DFT results

When Br substituting for Te in BeTe (F-43m) (1 in 27) is calculated with mBEEF (remark: doubtful: it includes the strain energy of another functional's geometry), the energy of substitution is 1.89 eV. When Ti substituting for Sc in Mg2Sc3Pd3 (P63/mcm) (1 in 12) is calculated with r2SCAN, the energy of substitution is 0.91 eV. We ran LAK on Bi at the As position (site 3 of 5) in Ga6PAs5 (No. 6) (1 of 10 replaced) (remark: doubtful: it includes the strain energy of another functional's geometry) and found that its energy of substitution is 1.59 eV. We ran vdW-DF-C09 on Au substituting for Bi (5-fold site) in BaAg2Bi2 (Cmme) (1 in 12) (remark: doubtful: it includes the strain energy of another functional's geometry) and found that its energy of substitution is 0.53 eV. When Te at the Sn position in rutile SnO2 (No. 136) (1 of 8 replaced) is calculated with r²SCAN+rVV10, the energy of substitution is 3.61 eV. We ran PBEsol on vanadium at the Mo position in MoNi5 (No. 189) (1 of 6 replaced) and found that its energy of substitution is -0.56 eV. When Sb at the S position (site 5 of 10) in Ta2NbMo2S10 (No. 1) (1 of 20 replaced) is calculated with SOGGA (remark: doubtful: it includes the strain energy of another functional's geometry), the energy of substitution is 2.00 eV. When N substituting for C (6-fold site) in Cr3C2 (Cmcm) (1 in 12) is calculated with PBEsol, the energy of substitution is -1.09 eV.